Task: estimate the PBEsol result for trigonal Ga2AgAu2Sc (P-3m1) (constrained to the YAu2AgGa2 lattice).
Answer: theoretical band gap 0.0 eV